DFT results

r2SCAN meta-GGA gives the 237Np Mössbauer spectrum of Na3Cr2NpSe6 (space group C2/m) a Np isomer shift δ (vs. NpAl2) of 14 mm/s.

r2SCAN meta-GGA predicts that Np-237 Mossbauer data on NpNiSn (space group Pnma) has a Np isomer shift δ (vs. NpAl2) of 9 mm/s.